La4Ir3 [C2/m], 193Ir Mössbauer spectrum by r2SCAN meta-GGA => mean isomer shift against Ir metal 2.76 mm/s
V<sub>2</sub>Rh<sub>3</sub>Ir<sub>3</sub> [Amm2], 193Ir Mössbauer spectrum by r2SCAN meta-GGA => mean isomer shift against Ir metal 0.98 mm/s
Y6Ni2Ir [Immm], 193Ir Mössbauer spectrum by r2SCAN meta-GGA => mean isomer shift against Ir metal 1.65 mm/s
LaIr6Ge4 [P-6m2], 193Ir Mössbauer spectrum by r2SCAN meta-GGA => mean isomer shift against Ir metal -1.06 mm/s